Within PBEsol, a (110) slab of Zr₂MoAu (P4/mmm) (9.6 Å slab) is found to have a work function Φ of 4.23 eV. Within LDA, the (110) surface of MgAg2Cu (Fm-3m) (11.1 Å film) is found to have a work function Φ of 4.54 eV. A (001)-oriented slab of Au₆Cu₅In (~13 Å thick ({110} of the parent cubic lattice), outermost Au replaced by Ni) was studied in r²SCAN, where its work function Φ equals 4.78 eV. The (10-10) surface of Ti2GaN (P63/mmc) (7.7 Å film) was studied in HSE06, where its work function Φ equals 4.00 eV. A (110) slab of Ca₂ScPd₃ (P4/mmm) (9.5 Å slab) was studied in PBEsol, where its work function Φ equals 3.16 eV. A (100) slab of Pd₈SbTe₂ (C2/m) (21.4 Å slab) was studied in optPBE-vdW, where its work function Φ equals 4.70 eV. Within PBEsol, the (100) surface of W4Mn (I4/m) (10.3 Å film) (remark: doubtful) is found to have a work function Φ of 4.23 eV. A (110) slab of Ir₅CoAl₄ (P4/mmm) (8.4 Å slab) was studied in PBEsol, where its work function Φ equals 5.07 eV. Within HISS, the (10-11) surface of Sc4HfAl2 (R-3m) (8.2 Å film) is found to have a work function Φ of 2.79 eV. Within r2SCAN+rVV10, a (110) slab of Ta₈Ni (I4/mmm) (6.7 Å slab) is found to have a work function Φ of 4.97 eV. Within HSE06, a (101)-oriented slab of Ag₂In (~8 Å thick ({610} of the parent cubic lattice), outermost In replaced by Au) is found to have a work function Φ of 4.29 eV. Within vdW-DF-C09, a (010) slab of PtNi₂Cu₃ (Cm) (5.2 Å slab) is found to have a work function Φ of 4.57 eV. Within HSE06, a (110) slab of CaZn₂Al₂ (P4/nmm) (4.1 Å slab) (remark: doubtful) is found to have a work function Φ of 3.55 eV. A (100) slab of U₂Ru₂Sn (P4/mbm) (11.2 Å slab) was studied in r²SCAN, where its work function Φ equals 3.24 eV. Within r²SCAN, a (112̄0) slab of TiCuAl (P6̄m2) (4.2 Å slab) is found to have a work function Φ of 4.45 eV. Within PBEsol, a (101̄1) slab of AlB2-type VB₂ (15.6 Å slab) is found to have a work function Φ of 4.81 eV. Measurements on VB2 (P6/mmm) find a work function of 3.88 eV (probably effective work function, thermionic emission).